Cu4AgIn3Co2 (space group Amm2) | DFT-HSE06 | calculated band gap: 0.0 eV
ordered Sn0.5Ge0.5Se2 (space group P-42c) | BEEF-vdW | calculated band gap: 0.7 eV
AgPbSeF (space group P4/nmm), (101) surface, 11.2 Å film | DFT-HSE06 | calculated band gap: 1.8 eV
InZnY2, thin (110)-oriented layer, about 8 Å thick, with Cd for the outermost In | vdW-DF3-opt2 | calculated band gap: 0.0 eV
Mg3CaB16 (space group Pm) | DFT-HSE06 | calculated band gap: 0.6 eV
InAg6SrBa (space group P3m1) | PBEsol+SOC | calculated band gap: 0.0 eV
InAlGa4Sc2O12 (space group C2) | DFT-HSE06 | calculated band gap: 4.5 eV
CdPb2SeTe2 (space group Imm2), (010) slab, 12.4 Å film | DFT-PBEsol (remark: doubtful: the gap is so narrow that the bands may be crossed or inverted) | calculated band gap: 0.1 eV
SrMgGe (space group Pnma) | optPBE-vdW (remark: doubtful: the gap is so narrow that the bands may be crossed or inverted) | calculated band gap: 0.1 eV
Ru7Co (space group P-6m2), (11-20) surface, 6.7 Å film | DFT-HSE06 | calculated band gap: 0.0 eV
Ni5Pd (space group P-3m1), (10-10) slab, 6.6 Å film | vdW-DF2 | calculated band gap: 0.0 eV
In2Ti4Hf2C (space group I4/mmm), (101) slab, 14.7 Å film | DFT-HSE06 | calculated band gap: 0.0 eV
YAP (yttrium orthoaluminate) | DFT-r2SCAN | calculated band gap: 6.3 eV
Cu2V (space group I4/mmm), (101) slab, 9.8 Å film | HISS | calculated band gap: 0.0 eV
YSrO (space group C2/m) | GAM | calculated band gap: 0.0 eV
InFeTa2O8 (space group Cm) | DFT-HSE06 | calculated band gap: 3.4 eV